DFT results

iridium germanide IrGe4 in P3121, r2SCAN structure / r²SCAN + spin-orbit coupling / vF (Fermi-surface average): 3.56 ×10⁵ m/s